Compound	Space group	Case	Functional	Remark	Result
the aqueous cleavage of the Si-N bond of Si(NHSiH3)2F-NHSiH3 (a cluster model of silicon nitride) by water (helped by F⁻)	-	3 further explicit waters, etchant at 1 mol/L, associative path	LC-ωPBE-D3(BJ)/SMD//B3LYP-D4	this method missed its lab check; the change with temperature is unreliable; ωB97M-V's Si-N barriers are far below those from measured etch rates	lg(k/s⁻¹) per bond from Eyring theory at 80 °C and c(etchant) = 1 mol/L 0.9
InGaZnO4 in the amorphous phase	-	In atom (bonded to 6 O; 2.91 Å from the defect) at interstitial H (charge +1; as a hydroxyl; nearest metals Zn at 2.2 Å, Ga at 2.4 Å, In at 2.7 Å, Ga at 2.8 Å and In at 2.9 Å)	r²SCAN	not checked against measurements; a learned potential made the glass; without the cell's charged background, about 0.2 eV higher per unit of positive charge; with the core hole its sign may differ	In 1s BE shift (initial state only) vs. mean In BE of the defect-free film -0.47 eV; In 1s binding energy shift in the initial-state approximation, relative to the same atom without the defect 0.00 eV
reaction H2* + Br* → HBr* + H* on N/Ti-terminated TiN(100)	-	-	rev-vdW-DF2	freeing the products takes more than this barrier; a reactant or product has no intact minimum	H–H separation in the transition state of the bond undergoing scission 3.90 Å; TS H···Br distance (bond formation) 1.44 Å; ν‡ (magnitude of the imaginary frequency, fixed slab) 189 cm-1; Q_ads^TS (Bader, net) -0.50 e; zero-point vibrational energy correction to the forward reaction barrier -0.05 eV
BaRhIn2	Cmcm	r2SCAN structure, axes a < c < b	r2SCAN + Boltzmann transport with a constant mean free path	not checked against measurements	transverse orbital magnetoresistance Δρ/ρ at Bλ = 100 T nm (averaged over three axes) 2.6 %; transverse orbital magnetoresistance Δρ/ρ at Bλ = 1000 T nm (averaged over three axes) 56 %; three-axis-averaged longitudinal orbital magnetoresistance at Bλ = 100 T·nm 1.1 %; three-axis-averaged longitudinal orbital magnetoresistance at Bλ = 1000 T·nm 15 %
aluminum	No. 225	(310) surface plane, 15.8 Å slab model cleaved along a stepped path, 6.31 Å by 7.98 Å cell, Al atom 1.07 Å deeper than the atom nearest the vacuum	r²SCAN	-	QTAIM atomic charge 0.03 e; closest Al–Al separation 2.772 Å
molybdenum cluster (n = 3) on a monolayer MoS2 support	-	lowest-energy geometry found, no chemical reaction with the support	rev-vdW-DF2	the same calculation in r2SCAN+rVV10 missed its lab check; rests on an intact structure that is metastable against reacting with the surface; the flat form isn't level	detachment energy of one atom to an isolated adatom 2.73 eV
the gas-phase dissociative ionization e⁻ + nBuNH2 → nBu⁺ (rearranged) + NH2 + 2 e⁻	-	parent molecule: butylamine	ωB97M-V//ωB97X-D3(BJ)	-	reaction threshold energy from thermochemistry at 0 K 10.56 eV
palladium trifluoride	No. 167	-	rev-vdW-DF2	not checked against measurements; counts from a falsely ferromagnetic state of an element; open d shells are described poorly without a U	harmonic formation enthalpy at 298 K relative to solid Pd and gaseous F2 at 1 bar -1.302 eV per atom
Pt(111)/wz-Al0.67Sc0.33N(0001)/Pt(111) heterostructure under short-circuit conditions	-	8 cation planes thick, ordered alloy with zigzag chains of the rarer cation, at +2% biaxial strain, fcc Pt strained to fit the film, abrupt single-domain model, at the interface that the polarization points away from	r2SCAN+rVV10	not checked against measurements	number of contacts from film Al to electrode Pt, normalized by interface area 20.9 per nm²; d_min(Al_film–Pt_electrode) 2.99 Å; average Al(film)–Pt(electrode) contact distance 3.02 Å
reaction Al(EtCp)Cl2* → AlCl2* + (EtCp)* on Al/Co-terminated CoAl(110)	-	-	RPBE//rev-vdW-DF2	this method puts whole depositions too far uphill	Δ_rE for separately adsorbed species -0.03 eV
HfO2 (polar orthorhombic Pca2₁) doped with B on 6.25% of the cation sublattice and charge-balanced by vacancies on 1.56% of O sites	-	relaxed lattice parameters and positions (zero stress), one Hf30B2O63 SQS, no configurational averaging	PBEsol	not checked against measurements	unit-cell dimension a 5.216 Å; lattice parameter b 5.048 Å; c-axis length 5.024 Å
initially clean asymmetric-dimer Si(100)-p(2×2) with F added to a coverage of 10.2 × 10¹⁴ atoms/cm²	-	recoil ejection of SiF2 from the surface, T = 0 K, supercell area 1.18 nm², one trajectory following a 5.413 eV outward normal recoil of the whole SiF2 species, with its Si atom 1.49 Å deeper than the topmost atom and 2 Si–Si bonds to the surface	r2SCAN molecular dynamics	-	Δz of SiF2 at 14.33 fs 0.55 Å; Δz of SiF2 at 28.68 fs 1.02 Å; Δz of SiF2 at 48.59 fs 1.52 Å; Δz of SiF2 at 87.82 fs 2.01 Å; Δz of SiF2 at 149.93 fs 2.52 Å; Δz of SiF2 at 198.97 fs 3.02 Å
β-Si3N4(0001) surface with 6.0 NH2 and 6.0 NH groups per nm²	-	etch step (*N)Si(OH)3 + HF(g) → *NH + SiF(OH)3(g) (HF breaking the last Si-N back bond; once the site has reacted with 2 H2O), 1.50 nm² surface cell	r2SCAN+rVV10	-	ΔZPE of activation from the adsorbed state 0.06 eV; ZPE correction to the transition-state energy (vs. separated reactants) 0.10 eV; zero-point energy change upon adsorption prior to reaction 0.04 eV; ΔE_ZPE for the reaction, from isolated reactants to isolated products 0.05 eV
reaction Si2* → 2 Si* on Co/Si-terminated CoSi(100)	-	-	rev-vdW-DF2	the saddle has no imaginary mode on a rigid slab	Si–Si separation in the transition state of the bond undergoing scission 3.28 Å; Q_ads^TS (Bader, net) 0.33 e; zero-point vibrational energy correction to the forward reaction barrier -0.01 eV
wurtzite ZnO doped with 4.17% Cd on the cation sites	-	0 GPa, Zn46Cd2O48 quasirandom supercell, single configuration, one polar domain	HSE06	the same calculation in r2SCAN+rVV10 missed its lab check	d33 piezoelectric coefficient 10.4 pm/V; d31 piezoelectric coefficient -5.0 pm/V; d15 piezoelectric coefficient -10.6 pm/V; piezoelectric strain coefficient d33,f of a laterally clamped film, along c 5.50 pm/V
tetragonal P42/nmc Hf0.5Zr0.5O2 with Ti substituting 6.25% of the cations	-	-3% biaxial strain relative to the polar phase's (001) plane, lowest-energy orientation for this phase, one Hf15Zr15Ti2O64 SQS cell	r2SCAN+rVV10	-	unit-cell volume per cation site 32.59 Å3; mean biaxial stress (tension positive) -9.8 GPa